{"formula": "gaseous NI2", "case": "name: nitrogen diiodide", "xc": "ωB97X-D3(BJ)", "N–I distance (center to ligand) [Å]": 2.008, "∠I–N–I [degrees]": 113}